Computed values

- beryllium zinc oxide (Be5ZnO6) (space group P31m): PBEsol calculated VBM–CBM gap 5.04 eV